{"compound": "one HCl molecule on free-standing monolayer h-BN with a ten-atom hole (two fused rings) whose 8 rim atoms each carry one H", "system": "at the saddle point for crossing the sheet, with one of the relaxed defect's two inequivalent sides defined as upper", "method": "r²SCAN+rVV10", "height of its centre of mass above the sheet's mid-plane [Å]": -0.12, "lateral center-of-mass offset from the defect center [Å]": 0.11, "acute angle between the line from the molecule's Cl to its H and the sheet's normal [degrees]": 71, "Bader charge of the molecule [e]": -0.01, "min. r(Cl_mol···H_sheet) [Å]": 2.52, "min. r(H_mol···N_sheet) [Å]": 2.32}